According to HSE06, the (110) surface of K2NiO2 [I4/mmm] (ending in K2NiO2 over K2NiO2, from the bulk band edges) has an ionization energy of 5.34 eV.

At the HSE06 level, the MgOHF(100) surface [Pnma, #62] (outermost layer F, subsurface Mg, from the bulk band edges) shows an E_vac − E_CBM of 1.50 eV.

According to r2SCAN, the Cu3Mn(112) surface [I4/mmm, #139] (outermost layer Cu3Mn, subsurface Cu3Mn) has an E_surf of 1.58 J/m².

According to r²SCAN+rVV10, the (010) surface of AgInTeS [Cc] (ending in Ag over InTeS) has a mean in-plane tensile surface stress of 0.4 N/m.

At the r²SCAN+rVV10 level, the S_W + W_S antisite pair in tungstenite (WS2) [P63/mmc, #194] (charge: 0) shows a close anti-site pair energy of 9.82 eV.

At the r²SCAN with HSE06 band edges level, a hydrogen interstitial defect (H_i) in AlBeLa3S7 [P63, #173] shows a (+/-) defect level above the top of the valence band of 1.78 eV and a (+/-) defect level below the bottom of the conduction band of 1.23 eV.

According to HSE06, the BiCsGeS4(010) surface [P21/c, #14] (outermost layer a half-occupied layer of S, subsurface a half-occupied layer of S, S, Bi, Ge, Cs2S2, Ge, Bi, S and 2 S, from the bulk band edges) has an E_vac − E_CBM of 3.78 eV.

At the r2SCAN level, a neutral B vacancy in ScIr3B4 [P63/m] (site 2b at 0 0 0, B-rich) shows a formation energy before geometry optimization of 1.08 eV and a change in total magnetic moment of 0.0 μB.

At the r2SCAN level, the ZnBa2N2(001) surface [I4/mmm, #139] (outermost layer Ba, subsurface N) shows a mean in-plane tensile surface stress of 1.1 N/m.

According to r²SCAN+rVV10, the rocksalt BaTe(210) surface (outermost layer a half-occupied layer of BaTe, subsurface BaTe) has a displacement of surface barium atoms away from the middle of the slab of -0.12 Å and a displacement of surface tellurium atoms away from the middle of the slab of 0.01 Å.

At the r²SCAN+rVV10 level, the (103) surface of MnAl2Te4 [I-42m] (ending in Te over Al, from the bulk band edges) shows an ionization energy of 5.81 eV.

At the r2SCAN level, Hf2Ni5P3 [Cmc21] shows a total DOS at the Fermi energy calculated with SOC of 0.40 per eV per atom and a binding energy per atom relative to free atoms (SOC included) of 5.34 eV/atom.